Calculated properties

| Formula | Space group | Functional | Calculated band gap [eV] |
|---|---|---|---|
| Ba₂VMoO₆ | Fm3̄m, No. 225 | r²SCAN | 0.00 |
| MgMo₂O₇ | P2₁, No. 4 | DD-r²SCANH with spin-orbit coupling | 7.29 |